DFT results

| formula | case | theory | remark | result |
|---|---|---|---|---|
| Rh(111) whose terrace holds 4.0 Cl atoms per nm² | etch step *RhCl2 + *Cl → RhCl3(g) (the Rh is an adatom, and takes Cl from the terrace), 0.99 nm² cell | r2SCAN+rVV10 | its electronic state is in doubt; r2SCAN+rVV10's magnetism here may be an artefact | Bader charge on the reacting Cl atom in the transition state -0.43 e |
| carbon substituted for silicon near the interface of SiO2 with the (1-100) face of 4H-SiC | 0.3 Å into the amorphous SiO2 from interface 1, at a site bonded to 1 C + 3 O | HSE06 | one site in one model; involves a charge that breaks a bond of the interface's own; this method missed its lab check | effective correlation energy U_eff at charge state 0 4.52 eV |
| 4H-silicon carbide | vanadium replacing Si paired with Cl replacing C, on the quasi-cubic site of C and the quasi-cubic site of Si, net spin 1 μB at charge +3 and 2 μB at charge +2 | r²SCAN | such values missed their lab check | ΔE_rel at q = +3, initial geometry q = +2 0.44 eV; Huang-Rhys parameter for charge state +3, from the relaxed geometry of charge state +2 8.9; ħΩ (charge +3, +3/+2 configuration coordinate) 43 meV; ΔE_rel at q = +2, initial geometry q = +3 0.44 eV; Huang-Rhys parameter for charge state +2, from the relaxed geometry of charge state +3 8.9; ħΩ (charge +2, +3/+2 configuration coordinate) 43 meV |
| NbBr5 + HN(CH3)2 → Nb(N(CH3)2)Br4 + HBr (protonolysis, gas phase) | - | ωB97X-D3(BJ) | - | ΔS of reaction at 1 bar and 298 K -7.3 J/(mol K); ΔZPE of reaction -13.2 kJ/mol |